DFT results

bixbyite Sc2O3, complex of a vacant O site and a H interstitial defect, q = 0, point group C1 / PBEsol at r²SCAN's lattice (remark: the H fills the vacancy) / average distance between the defect H atom and 2 neighboring Sc atoms: 2.148 Å